DFT results

## gas-phase dissociative electron attachment e⁻ + ZnMe(vinyl) → ZnMe + C2H3⁻
ωB97M-V//ωB97X-D3(BJ) results
remark: not checked against measurements
thermodynamic threshold (T = 0 K): 2.80 eV

## gas-phase ion-pair formation e⁻ + Nb(OEt)5 → Nb(OEt)4⁺ + OEt⁻ + e⁻
B2GP-PLYP-D3(BJ)//ωB97X-D3(BJ) results
remark: not checked against measurements
thermodynamic threshold (T = 0 K): 6.98 eV

## the gas-phase dissociative ionization e⁻ + CClI2 → CI2⁺ + Cl + 2 e⁻
PBE0-D3(BJ)//ωB97X-D3(BJ) results
remark: not checked against measurements
thermodynamic threshold (T = 0 K): 11.31 eV

## gas-phase ion-pair formation e⁻ + MoF5(SMe) → MoF4(SMe)⁺ + F⁻ + e⁻
r2SCAN-D4//ωB97X-D3(BJ) results
remark: not checked against measurements
thermodynamic threshold (T = 0 K): 9.15 eV